{"formula": "Sc3Te2Se2", "sg": "C2/m", "xc": "GGA-PBEsol", "remark": "without LO-TO splitting", "top zone-centre optical mode [cm⁻¹]": 260}
{"formula": "GaCuZr", "sg": "Imm2", "case": "V_Zr (q = 0) (site 2 of 2), calculated in a cell of 24 atoms", "xc": "HSE", "electronic density of states near the Fermi level (within about 0.4 eV) [states/eV per atom]": 0.518}